Calculated properties

crystal & space group & expt. & method & remark & formation energy from the elements [eV/atom] \\
\hline
NiPdPt4 & Cmmm & - & MACE-MPA-0 (machine-learned potential) & - & 0.02 \\
MoAl5 & P321 & - & DFT (PBEsol) & - & -0.24 \\
Pt3Ir2Co5 & P3m1 & - & vdW-DF-cx & doubtful: it includes the strain energy of another functional's geometry & 0.10 \\
In2B2As3Sb & Fmm2 & - & DFT (PBEsol) & - & 0.26 \\
Bi4SeTe5 & Imm2 & - & DFT (PBEsol) & - & -0.09 \\
K2GeBr6 & I4/m & - & PET-OMat-S+D3(BJ) (machine-learned potential) & - & -1.37 \\
C4Te6 & P21/c & - & HSE06+D3(BJ) & doubtful: it includes the strain energy of another functional's geometry & 0.94 \\
laurite (RuS2) & - & formation enthalpy = -197 kJ/mol (single crystal) & rev-vdW-DF2 & - & -0.74 \\
Pt3Mo & P6_3/mmc & - & HSE06 hybrid DFT & - & -0.28 \\
InGeSb & Cm & - & DFT (PBEsol) & - & 0.08 \\
MoHfSe4 & Cm & - & HSE06+D3(BJ) & - & -0.92 \\
Co3Pd2Ge3 & P3m1 & - & HSE06 hybrid DFT & doubtful: it includes the strain energy of another functional's geometry & 0.00 \\
ordered PSe1.5S0.5 & Cm & - & rVV10 & - & 0.02 \\
Al2W5Ti & P-4m2 & - & vdW-DF2 & - & -0.13 \\
Au2MgGeSe4 & I-42m & - & DFT (PBEsol) & - & -0.30 \\
Sb4SeS2 & R-3m & - & vdW-DF3-opt1 & - & -0.21 \\